Computed values

LDA run on BiSi2TaO8 in I-4m2, no. 119, (100) face, 10.3 Å thick film (remark: doubtful: it includes the strain energy of another functional's geometry) finished: specific surface energy = 0.7 J/m²
PBE run on Mo in Im-3m, no. 229, Re substitutional, site fraction 1/32 finished: DOS near E_F (about ±0.4 eV) = 0.691 states/eV per atom
PBE+D4 run on In4AlP5 in R3m finished: heat of formation = -0.3 eV per atom
MACE-MPA-0 (machine-learned potential) run on TiW in P2_1/m, no. 11, (100) face, 10.9 Å thick film finished: specific surface energy = 2.4 J/m²
WC run on CoFe in Cmmm, no. 65, (100) face, 4.2 Å thick film finished: DOS near E_F (about ±0.2 eV) = 1.321 states/eV per atom, spin polarization P close to the Fermi level = -76.42 %, maximum site-projected spin moment = 2.827 Bohr magnetons
LDA run on Cd2Zn3S3Se2 in R3m, (11-20) surface, 3.9 Å film finished: mean nearest-neighbour distance = 2.319 Å, film thickness measured between the outermost atomic centers = 2.480 Å, shortest interatomic contact = 2.216 Å
SevenNet-l3i5 (machine-learned potential) run on GaAlIn2O6 in R3, no. 146 finished: Hill shear modulus = 77.75 GPa, E_VRH = 201.1 GPa, C11 = 317.4 GPa, C12 = 143.8 GPa, C13 = 86.23 GPa, C33 = 228.6 GPa
PET-OMat-S (machine-learned potential) run on FeNiF4 in Cmmm, (010) surface, 6.7 Å film finished: specific surface energy = 0.6 J/m²